monoclinic Sr<sub>3</sub>WN<sub>4</sub> (C2/c, monoclinic) | r2SCAN meta-GGA | formation energy from the elements: -1.18 eV per atom
tetragonal CrRu<sub>4</sub>Al<sub>3</sub> (I4/mmm, tetragonal) | r2SCAN meta-GGA | atomic volume: 13.1 A^3/atom
hexagonal Ba<sub>5</sub>Ga<sub>5</sub>Bi (P-6m2, hexagonal) | r2SCAN meta-GGA | DOS at E<sub>F</sub> with SOC: 0.23 per eV per atom
cubic CuCoCr<sub>4</sub>S<sub>8</sub> (F-43m, cubic) | r2SCAN meta-GGA | μ_Cu: -0.13 Bohr magnetons | μ_Co: -2.27 Bohr magnetons | μ_Cr: 2.68 Bohr magnetons